We ran r2SCAN on Bi substituting for Sn in stannite Cu2CdSnSe4 (I-42m) (1 in 4) and found that its lattice parameter along the a axis is 5.871 Å, its lattice constant c is 11.55 Å, its average distance from the impurity site to the 4 nearest atoms is 2.762 Å and its relative change in mean atomic volume is 1.321 %. We ran r2SCAN on a Ge dopant on an In site (Ge_In) in InPdPtSc (F-43m) (1 out of 8) and found that its lattice parameter along the a axis is 6.516 Å, its average distance from the impurity site to the 8 nearest atoms is 2.739 Å and its relative change in mean atomic volume is -0.945 %.